Computed values

* Bi1 Br1 O2 Sr1 in P2_1/m, (0 1 0) face, 6.4 Å thick: LDA (remark: doubtful: the cell's symmetry or starting geometry may have kept it from a lower structure) electron affinity (EA) 2.38 eV